Simulation summary

An In atom (bonded to 5 O; to 4 O without the defect; 2.66 Å from the defect) at interstitial H (charge +1; as a hydroxyl; nearest metals Zn at 2.2 Å, In at 2.6 Å, In at 2.7 Å, In at 2.7 Å and In at 2.9 Å) in amorphous InZnO_x (In/Zn = 1/1) was studied in LAK on r2SCAN geometries (remark: such values missed their lab check, which had only other elements; a learned potential made the glass), where its QCC C_Q for In-115 equals -340 MHz.